Task: estimate the PET-MAD, harmonic, on a structure that the potential relaxed and DFT didn't result for MoNi₃As₃ (Pmm2, No. 25).
Answer: lowest zone-center optical phonon frequency (MLIP, imaginary shown as negative) 21 cm^-1, ω_max(Γ) (MLIP, no LO-TO splitting) 314 cm^-1, MLIP-predicted frequency of the softest cell-doubling mode (negative for an unstable mode) 10 cm^-1, largest imaginary phonon frequency from a machine-learning potential (given as negative, 0 if none) 0 cm^-1, upper limit of the phonon spectrum predicted by an ML potential 326 cm^-1 and mean phonon frequency ⟨ω⟩ (MLIP) 182 cm^-1

Task: estimate the PET-MAD, harmonic, on a structure that the potential relaxed and DFT didn't result for Hf₃WN₆ (Ibca, No. 73).
Answer: lowest zone-center optical phonon frequency (MLIP, imaginary shown as negative) 73 cm^-1, ω_max(Γ) (MLIP, no LO-TO splitting) 791 cm^-1, MLIP-predicted frequency of the softest cell-doubling mode (negative for an unstable mode) 60 cm^-1, largest imaginary phonon frequency from a machine-learning potential (given as negative, 0 if none) 0 cm^-1, upper limit of the phonon spectrum predicted by an ML potential 805 cm^-1 and mean phonon frequency ⟨ω⟩ (MLIP) 377 cm^-1

Task: estimate the PET-MAD, harmonic, on a structure that the potential relaxed and DFT didn't result for AuInHfO₅ (P1, No. 1).
Answer: lowest zone-center optical phonon frequency (MLIP, imaginary shown as negative) 63 cm^-1, ω_max(Γ) (MLIP, no LO-TO splitting) 731 cm^-1, MLIP-predicted frequency of the softest cell-doubling mode (negative for an unstable mode) 20 cm^-1, largest imaginary phonon frequency from a machine-learning potential (given as negative, 0 if none) 0 cm^-1, upper limit of the phonon spectrum predicted by an ML potential 807 cm^-1 and mean phonon frequency ⟨ω⟩ (MLIP) 344 cm^-1

Task: estimate the PET-MAD, harmonic, on a structure that the potential relaxed and DFT didn't result for In₅Ge₃ (P-3m1, No. 164).
Answer: lowest zone-center optical phonon frequency (MLIP, imaginary shown as negative) 4 cm^-1, ω_max(Γ) (MLIP, no LO-TO splitting) 298 cm^-1, MLIP-predicted frequency of the softest cell-doubling mode (negative for an unstable mode) -26 cm^-1, largest imaginary phonon frequency from a machine-learning potential (given as negative, 0 if none) -26 cm^-1 and upper limit of the phonon spectrum predicted by an ML potential 298 cm^-1

Q: What does PET-MAD, harmonic, on a structure that the potential relaxed and DFT didn't give for AuInGa₂O₆ (Cmmm, No. 65)?
A: The lowest zone-center optical phonon frequency (MLIP, imaginary shown as negative) is 67 cm^-1, the ω_max(Γ) (MLIP, no LO-TO splitting) is 741 cm^-1, the MLIP-predicted frequency of the softest cell-doubling mode (negative for an unstable mode) is 30 cm^-1, the largest imaginary phonon frequency from a machine-learning potential (given as negative, 0 if none) is 0 cm^-1, the upper limit of the phonon spectrum predicted by an ML potential is 780 cm^-1 and the mean phonon frequency ⟨ω⟩ (MLIP) is 351 cm^-1.

Q: What does a learned potential, harmonic, on a structure that the potential relaxed and DFT didn't give for TiCo₂Be (Fm-3m, No. 225)?
A: The lowest zone-center optical phonon frequency (MLIP, imaginary shown as negative) is 269 cm^-1, the ω_max(Γ) (MLIP, no LO-TO splitting) is 430 cm^-1, the MLIP-predicted frequency of the softest cell-doubling mode (negative for an unstable mode) is 154 cm^-1, the largest imaginary phonon frequency from a machine-learning potential (given as negative, 0 if none) is 0 cm^-1, the upper limit of the phonon spectrum predicted by an ML potential is 484 cm^-1 and the mean phonon frequency ⟨ω⟩ (MLIP) is 288 cm^-1.

Task: estimate the PET-OMat, harmonic, on a structure that the potential relaxed and DFT didn't result for LaMnNi₂ (Cmcm, No. 63).
Answer: lowest zone-center optical phonon frequency (MLIP, imaginary shown as negative) 43 cm^-1, ω_max(Γ) (MLIP, no LO-TO splitting) 285 cm^-1, MLIP-predicted frequency of the softest cell-doubling mode (negative for an unstable mode) -26 cm^-1, largest imaginary phonon frequency from a machine-learning potential (given as negative, 0 if none) -26 cm^-1 and upper limit of the phonon spectrum predicted by an ML potential 286 cm^-1

Q: What does PET-MAD, harmonic, on a structure that the potential relaxed and DFT didn't give for MgAl₃O (P3m1, No. 156)?
A: The lowest zone-center optical phonon frequency (MLIP, imaginary shown as negative) is 31 cm^-1, the ω_max(Γ) (MLIP, no LO-TO splitting) is 875 cm^-1, the MLIP-predicted frequency of the softest cell-doubling mode (negative for an unstable mode) is 15 cm^-1, the largest imaginary phonon frequency from a machine-learning potential (given as negative, 0 if none) is 0 cm^-1, the upper limit of the phonon spectrum predicted by an ML potential is 875 cm^-1 and the mean phonon frequency ⟨ω⟩ (MLIP) is 288 cm^-1.

Task: estimate the PET-MAD, harmonic, on a structure that the potential relaxed and DFT didn't result for Al2ZrS5 (I-4m2).
Answer: lowest zone-center optical phonon frequency (MLIP, imaginary shown as negative) 40 cm^-1, ω_max(Γ) (MLIP, no LO-TO splitting) 490 cm^-1, MLIP-predicted frequency of the softest cell-doubling mode (negative for an unstable mode) 24 cm^-1, largest imaginary phonon frequency from a machine-learning potential (given as negative, 0 if none) 0 cm^-1, upper limit of the phonon spectrum predicted by an ML potential 490 cm^-1 and mean phonon frequency ⟨ω⟩ (MLIP) 252 cm^-1

Q: What does PET-MAD, harmonic, on a structure that the potential relaxed and DFT didn't give for YAg3PdO4 (Pnma)?
A: The lowest zone-center optical phonon frequency (MLIP, imaginary shown as negative) is 42 cm^-1, the ω_max(Γ) (MLIP, no LO-TO splitting) is 632 cm^-1, the MLIP-predicted frequency of the softest cell-doubling mode (negative for an unstable mode) is 26 cm^-1, the largest imaginary phonon frequency from a machine-learning potential (given as negative, 0 if none) is 0 cm^-1, the upper limit of the phonon spectrum predicted by an ML potential is 675 cm^-1 and the mean phonon frequency ⟨ω⟩ (MLIP) is 263 cm^-1.

Task: estimate the PET-MAD, harmonic, on a structure that the potential relaxed and DFT didn't result for AuGaZrO₄ (C2/c, No. 15).
Answer: lowest zone-center optical phonon frequency (MLIP, imaginary shown as negative) 55 cm^-1, ω_max(Γ) (MLIP, no LO-TO splitting) 761 cm^-1, MLIP-predicted frequency of the softest cell-doubling mode (negative for an unstable mode) 31 cm^-1, largest imaginary phonon frequency from a machine-learning potential (given as negative, 0 if none) 0 cm^-1, upper limit of the phonon spectrum predicted by an ML potential 770 cm^-1 and mean phonon frequency ⟨ω⟩ (MLIP) 333 cm^-1

Q: What does PET-MAD, harmonic, on a structure that the potential relaxed and DFT didn't give for Sn₂SiO₄ (P2/c, No. 13)?
A: The lowest zone-center optical phonon frequency (MLIP, imaginary shown as negative) is 80 cm^-1, the ω_max(Γ) (MLIP, no LO-TO splitting) is 1036 cm^-1, the MLIP-predicted frequency of the softest cell-doubling mode (negative for an unstable mode) is 45 cm^-1, the largest imaginary phonon frequency from a machine-learning potential (given as negative, 0 if none) is 0 cm^-1, the upper limit of the phonon spectrum predicted by an ML potential is 1061 cm^-1 and the mean phonon frequency ⟨ω⟩ (MLIP) is 367 cm^-1.